Computed values

Formula	Space group	Case	Method	Remark	Result	observed
Ca3Hg2	P4/mbm	r2SCAN-optimized geometry	GGA-PBEsol	-	average carrier speed at the Fermi level 4.92 ×10⁵ m/s	-
C6* (chain) → 2 CCC* on Mo(321)	-	chain-C6: a chain of bare carbon atoms	RPBE//rev-vdW-DF2	not checked against measurements	reaction energy with each species adsorbed separately -0.42 eV	-
surface-bound Mo(PF3)5 on silicon-terminated tetragonal MoSi2(112)	-	-	RPBE//rev-vdW-DF2	the same calculation in rev-vdW-DF2 missed its lab check	formation energy taking Mo(s), HF(g), PH3(g) and H2(g) as the reference states -5.99 eV	-
gas-phase dissociative ionization e⁻ + Ti(OEt)3 → Ti(OEt)2⁺ + OEt + 2 e⁻	-	-	ωB97M-V//ωB97X-D3(BJ)	not checked against measurements; a structure keeps a stray imaginary mode	thermodynamic threshold energy at 0 K 10.76 eV	-
zinc-blende GaP	F-43m	Si on Ga's site next to interstitial H, in its lowest form at each charge	HSE06	the pair may not be bound; not checked against measurements	V_rel (q = +2, EF = VBM) 9.5 Å3; ΔV_rel (q = +2, EF = EC) 3.2 Å3; lower bound over defect orientations of the formation energy change per unit tensile biaxial strain in the (001) plane, charge +2, Fermi level at VBM -79 meV/%; largest (most positive) strain derivative of the formation energy among defect orientations, (001) biaxial tension, charge state +2, Fermi level at the valence band maximum -50 meV/%; rate of change of the formation energy with uniaxial-stress tensile strain along [110], q = +2, Fermi energy at the valence band edge, lowest value over orientations -64 meV/%; formation energy change per unit tensile strain under [110] uniaxial stress, highest value over orientations, q = +2, EF at the valence band maximum -12 meV/%	-
an extra Co atom in fluorosilicate glass (SiOF) with 7% F	-	charge +1, mean over cells	r²SCAN	the glass is a bond-switching model	Bader charge of Co at the transition state of migration 0.83 e; N↑ − N↓ at the saddle point of migration 2 Bohr magnetons; nearest-neighbour distance of Co at the migration saddle point 2.06 Å; strain energy of the glass at the transition state of migration 0.55 eV	-
gaseous BH(OEt)	-	name: ethoxohydridoboron	ωB97X-D3(BJ)	-	net Hirshfeld charge on the B atom 0.10 e; partial charge (Hirshfeld) of the lone H on central B -0.05 e; sum of Hirshfeld atomic charges over the ethoxo ligand -0.05 e; Hirshfeld atomic spin population of boron 0.77; Hirshfeld spin density on the terminal H of the central B atom 0.09; Hirshfeld ρ_spin(OEt) 0.14	-
surface reaction CF3CO_ads → CF2CO_ads + F_ads on single-crystal Ir(211)	-	-	rev-vdW-DF2	this method missed its lab check	energy barrier for the surface reaction from the adsorbed initial state 1.14 eV	-
pseudomorphic Mg on bare TaC(100)	-	3 monolayers	r2SCAN+rVV10	-	Φ 3.70 eV; shortest adlayer–C(substrate) interatomic distance, first adlayer 2.23 Å; surface-layer spin moment per atom, magnitude, from Hirshfeld analysis 0.00 Bohr magnetons	-
amorphous phase of In-Ga-Zn-O with 2:1:2 cation stoichiometry	-	In atom (neighbours O at 2.08, 2.13, 2.14, 2.14 and 2.16 Å; nearest metal Ga at 3.12 Å; 4.3 Å from the defect) at an O vacancy (charge +1; the missing O was bonded to 1 In and 2 Ga; nearest metals Ga at 1.6 Å, Ga at 2.0 Å, In at 2.5 Å, Zn at 3.4 Å and Zn at 3.5 Å)	r²SCAN	a learned potential made the glass; the structure isn't a minimum in HSE06; it may ionize in a larger cell; this form is never the stable one in HSE06	s-orbital spin population in the atom's PAW sphere 0.003 electrons; on-site p spin magnetisation within the PAW radius 0.001 electrons; d spin density integrated over the atom's PAW sphere 0.000 electrons	-
the gas-phase dissociative ionization e⁻ + In(NH2)2 → In(NH2)⁺ + NH2 + 2 e⁻	-	-	r2SCAN-D4//ωB97X-D3(BJ)	not checked against measurements	thermodynamic threshold energy at 0 K 9.11 eV	-
wurtzite AlN	P63mc	Mg on Al's site, in its lowest form at each charge	DD-r2SCAN	not checked against measurements	(0/-) CTL above the VBM 1.16 eV; pressure dependence of the (0/-1) level above EV, d(ET − EV)/dP -3 meV/GPa; d(EC − ET)/dp, 0/-1 level 47 meV/GPa	AlN (wurtzite, P63mc): defect level above the valence band = 510 meV (for Mg, acceptor activation energy)
bare MgO(100)	-	-	r2SCAN ΔSCF on r2SCAN+rVV10 geometries	its calibration, in a metal, may not carry over	bulk-like Mg 2p3/2 binding energy at about 2 Å depth (vacuum-level reference, calibrated using one measured line) 53.14 eV	-
an isolated pair of neutral H and Mn atoms	-	lowest electronic state found, head-on collision, by centre-of-mass energy	scalar-relativistic LDA	not checked against measurements	minimum internuclear distance at a collision energy of 1 eV 1.064 Å; minimum internuclear distance at a collision energy of 3 eV 0.980 Å; minimum internuclear distance at a collision energy of 10 eV 0.817 Å; minimum internuclear distance at a collision energy of 30 eV 0.626 Å; minimum internuclear distance at a collision energy of 100 eV 0.4309 Å; minimum internuclear distance at a collision energy of 300 eV 0.2823 Å	-
(101) face of α-cristobalite (SiO2) bearing 4.9 single silanols (≡Si–OH) per square nanometre	-	reaction O-H* + AlMe2(OiPr) → O-AlMe2* + iPrOH (first ligand exchange), 1.63 nm² supercell	RPBE//r2SCAN+rVV10	r2SCAN+rVV10 missed its lab check on barriers	transition-state energy above the adsorbed reactants 0.26 eV; E(TS) − E(separated reactants) -0.05 eV; activation barrier for the reverse reaction, starting from the adsorbed products 0.89 eV; overall barrier for reaction and desorption, taken as the largest uphill energy difference from any earlier to any later state 0.58 eV	-
InGaZnO4	P2/m	pair made of an oxygen vacancy defect and nitrogen on the oxygen site (Vac_{O}–N_{O}), cation-ordered cell, pair of O sites: 2 Ga + 2 Zn neighbours, average bond length 1.99 Å, and 2 Ga + 2 Zn neighbours, average bond length 2.03 Å, M = 1 μB at charge 0, M = 0 μB at charge -1	HSE06	one charge is never the lowest (negative U); such barriers missed their lab check, and real ones can be far lower	classical barrier to electron trapping by the defect in charge state 0, from configuration-coordinate curves 0.16 eV; Marcus barrier height for electron trapping at the defect with charge 0 0.15 eV; Marcus hole-capture barrier, q = -1 0.80 eV	-
the gas-phase reaction Ru(acnac)2 → Ru(acnac) + acnac	-	acnac: 4-methylamino-3-penten-2-onato	ωB97M(2)//PBE0-D3(BJ)	not checked against measurements	bond dissociation energy at 298 K (as an enthalpy) 451.4 kJ mol⁻¹	-
NH2/NH-terminated β-Si3N4(0001) (6.0 NH2 nm⁻², 6.0 NH nm⁻²)	-	reaction Hf-N-H* + Si2Cl6 → Hf-N-Si(SiCl3)Cl2* + HCl (next cycle's ligand exchange; following N-H* + HfCl4 → N-HfCl3* + HCl and then N-HfCl3* + NH3 → N-HfCl2(NH2)* + HCl and then N-HfCl2(NH2)* + NH3 → N-HfCl(NH2)2* + HCl and then N-HfCl(NH2)2* + NH3 → N-Hf(NH2)3* + HCl; the grafted Hf is bonded to one N and two NH2 of the surface; SiCl3 = trichlorosilyl), 1.50 nm² surface cell	rev-vdW-DF2//r2SCAN+rVV10	r2SCAN+rVV10 missed its lab check on barriers; a higher saddle may lie on the way; a lower path may exist	transition-state energy relative to the adsorbed state 0.50 eV; apparent barrier referenced to separated reactants -1.09 eV; backward barrier from an intermediate 0.04 eV; energetic span of the reaction path, desorption included (largest rise from any state to a later one) 1.08 eV	-
Al single atom + V_Se(top) in free-standing 1H-WSe2 monolayer	-	-	HSE06+rVV10 on r2SCAN+rVV10 geometries	not checked against measurements; assumes that the spin changes freely	permeation barrier through the sheet from the upper side, relative to the adsorption site where the atom lands 3.43 eV; Eb(bottom→top) through the sheet, referenced to the landing site 2.16 eV	-
first transition state in the aqueous cleavage of the Si-Si bond of SiH2(OH)-SiH2OH (a cluster model of silicon) by HF	-	3 further explicit waters, etchant at 1 mol/L, associative path; at this point: Si-F forms	B3LYP-D4/C-PCM	-	Si–Si distance to the leaving group 2.342 Å; magnitude of the imaginary vibrational frequency 132 cm-1; length of the forming Si–F bond 2.103 Å; ∠(incoming group···central atom–leaving group) 83 deg	-
Si(111):H (1 H per top Si)	-	etch step (*Si)3Si• + CHF3(g) → (*Si)3SiF + CHF2(g) (the dangling bond taking F from CHF3), 1.15 nm² surface cell	r2SCAN+rVV10	its k-points omit Γ, so the gap may be too wide	vacuum-referenced energy of the slab's lowest unoccupied state after reaction and desorption of any volatile product -3.83 eV	-
monoclinic HfO2	P2_1/c	titanium on the hafnium site (Ti_{Hf}), lowest-energy configuration for each charge state	HSE06	the supercell may bias an open shell's anisotropy; not checked against measurements	dE_f/dε_∥ ((001) biaxial strain, tension positive, charge state +1, EF = E_VBM) 102 meV/%; formation energy change per unit tensile strain under [100] uniaxial stress, q = +1, EF at the valence band maximum 45 meV/%	-
Ni-for-Te substitution in a freestanding 2H-phase MoTe2 monolayer	-	-	HSE06	such values missed their lab check	(+/0) CTL above the VBM 0.26 eV; (+/0) CTL below the CBM 1.31 eV; vacuum-referenced (+1/0) charge transition level -4.96 eV; (0/-) CTL above the VBM 1.07 eV; (0/-) CTL below the CBM 0.50 eV; vacuum-referenced (0/-1) charge transition level -4.15 eV	-
the gas-phase ion-pair formation e⁻ + InBr3(OMe2) → InBr2(OMe2)⁺ + Br⁻ + e⁻	-	-	B2GP-PLYP-D3(BJ)//ωB97X-D3(BJ)	not checked against measurements	thermodynamic threshold energy at 0 K 6.91 eV	-
corundum (Al2O3)	-	pair made of interstitial hydrogen and chlorine on the oxygen site (H_{i}–Cl_{O}), charge +1, spin 1/2, about C1 symmetry, nucleus: Al with 5 O at 1.78 to 2.04 Å, 1 H at 1.83 Å and 1 Cl at 2.26 Å, 1.83 Å from the atom with the most spin	r2SCAN on HSE06 geometries	this charge is never the stable one; the isotropic part lacks core polarization	isotropic ²⁷Al HFCC -25.3 MHz; axial part b of the aluminum-27 hyperfine interaction (A∥ = A_iso + 2b) 5.34 MHz	-
C_ad on free-standing ML 2H-WS2	-	-	rev-vdW-DF2	the same atoms are lower as another defect; such values missed their lab check	(2+/+) CTL above the VBM -0.67 eV; (2+/+) CTL below the CBM 2.54 eV; vacuum-referenced (+2/+1) charge transition level -6.60 eV; (+/0) CTL above the VBM 0.91 eV; (+/0) CTL below the CBM 0.96 eV; vacuum-referenced (+1/0) charge transition level -5.02 eV	-
free-standing Hf0.5Zr0.5O2 slab (parent phase: polar orthorhombic Pca21, orientation: (100), cation layers: 6)	-	polar axis c, Hf and Zr in alternate planes, 1×2 cell, bare, doped with 2 Gd for Hf and 1 O vacancy per 51 Å² cell, dopants in the middle layers	r2SCAN on r2SCAN+rVV10 geometries	not checked against measurements; the doped film is only metastable	solution energy relative to bixbyite Gd2O3 and monoclinic HfO2 0.651 eV per Gd	-
BN	F-43m	fluorine on the nitrogen site (F_{N}), charge state +2, free-carrier scattering neglected, defect concentration 1 × 10²⁰ cm⁻³	HSE06 (partly with r2SCAN force constants) + T-matrix and Boltzmann transport	the same calculation in r2SCAN missed its lab check on dopants that give free carriers; the defect's scattering is probably a little low	200 K lattice thermal conductivity 717 W m-1 K-1; 400 K lattice thermal conductivity 382 W m-1 K-1; 600 K lattice thermal conductivity 308 W m-1 K-1	-
o-phase HfO2(100) on an amorphous Al2O3 layer	-	mean line of the regular Hf atoms inside the orthorhombic HfO2 in a stack	PBEsol on HSE06 geometries	one small model of the interface; the frozen core made Hf's shifts 21% too large in test molecules	standard deviation of the site-resolved initial-state Hf 4f XPS shifts 0.09 eV	-
a-MoO3 surface (4.1 OH nm⁻²) representing the native oxide of molybdenum	-	reaction [C4H9S]* + MoO2Cl2 → Cl* + [C4H9S]MoO2Cl at a full inhibitor layer of butanethiol (bound by BuSH + OH* → C4H9S* + H2O; 4.1 per nm²), less one molecule per cell,, 1.46 nm² supercell	r2SCAN+rVV10	not checked against measurements; from a constrained structure, not a true saddle; one patch of a glass that a learned potential made	transition-state energy referenced to the reactants at infinite separation 0.17 eV; ΔE‡ (from the adsorbed state) 1.18 eV	-
a stack of MoSe2, WSe2 and MoSe2 (bottom to top) in AbA CaC AcA stacking	-	sites lettered from the bottom, anions in capitals, strained to a common lattice	r2SCAN+rVV10	not checked against measurements	energy of the valence band top at the Gamma point measured from the vacuum level above -5.189 eV; layer-projected weight of the valence band maximum (VBM) on layer 1 from the bottom 21 %; layer-projected weight of the valence band maximum (VBM) on layer 2 from the bottom 64 %; layer-projected weight of the valence band maximum (VBM) on layer 3 from the bottom 16 %; conduction band minimum at K relative to the top vacuum level -4.000 eV; projected weight of the lowest-energy conduction band state on layer 1 from the bottom 0.00 %	-
amorphous phase of In-Ga-Zn-O with 4:1:1 cation stoichiometry	-	O atom (bonded to 3 In at 2.06 to 2.19 Å), quenched, defect-free, sample ID 4	LAK on r2SCAN geometries	such values missed their lab check; a learned potential made the glass	electric quadrupole coupling constant C_Q of the O-17 nucleus 4.66 MHz	-